Simulation summary

Task: estimate the HSE06 ΔSCF on r2SCAN+rVV10 geometries result for a C atom (bonded to H, O and 2 C) of intact adsorbed InMe2(OiPr) on α-cristobalite SiO2(101) with 4.9 single silanols per nm² (coverage 0.61 per nm²) (remark: not checked against measurements; at best metastable, as a reacted form is lower).
Answer: core-level C 1s binding-energy shift (relative to C bonded to H, O and 2 C in gaseous InMe2(OiPr)) 0.48 eV